[MS1] Ti2CSb in R-3m: DOS near EF (about ±0.4 eV) = 0.790 states/eV per atom
[PET-OMat-S+D3(BJ) (machine-learned potential)] Sn2PtS4Se2 in Cm (remark: doubtful: it relaxed to a cell whose proportions differ from the given one's by over 8%): K0 = 44 GPa
[DFT-r2SCAN] SrPtPoO6 in P312: volume per atom = 15.0 Å^3/atom
[DFT-PBEsol] VIr2 in I41/amd: DOS near EF (about ±0.4 eV) = 0.855 states/eV per atom, spin polarisation near the Fermi level = 4.12 %, maximum local spin moment = 0.123 Bohr magnetons
[DFT-HSE06] TiRh3 in Pm-3m, Ca on the Rh site, 1 out of 24: DOS near EF (about ±0.4 eV) = 0.572 states/eV per atom
[DFT (LDA)] Ge8SSe3Te4 in Pm, neutral Te antisite on the Se site (site 2 of 3), vs. pure elements, 32 atoms/cell (remark: doubtful: it includes the strain energy of another functional's geometry): defect formation enthalpy ΔHf = 0.32 eV
[PET-MAD-S 1.6 (machine-learned potential)] In4P3As in P3m1, (11-20)-oriented surface, 10.5 Å slab: specific surface energy = 0.60 J/m2
[HISS] Nb4Pd5 in I4/mmm, neutral Pd vacancy (next to 6 Nb and 6 Pd), cell size N_atoms = 27: DOS near EF (about ±0.4 eV) = 0.548 states/eV per atom
[r2SCAN+rVV10] MnPt2Cu5 in Pbam, neutral Pt-on-Mn antisite, 32-atom cell: DOS near EF (about ±0.4 eV) = 0.357 states/eV per atom, spin polarisation near the Fermi level = -0.80 %, M_tot per cell = 4.446 Bohr magnetons, maximum local spin moment = 4.092 Bohr magnetons
[DFT-r2SCAN] D019 Ti3Sn in P63/mmc, Pt on the Sn site, 8.33% Pt substitution: lattice parameter a = 5.862 angstrom, lattice parameter c = 4.755 angstrom, avg. dopant–NN distance (12 neighbors) = 2.883 angstrom, per-atom volume change ΔV/V0 = -0.782 %
[DFT-r2SCAN] Fe11RuSi2 in Cm, close pair: shortest Ru–Ru distance = 2.588 angstrom
[DFT-PBEsol] Ta4Nb5 in P-3m1: DOS near EF (about ±0.2 eV) = 1.376 states/eV per atom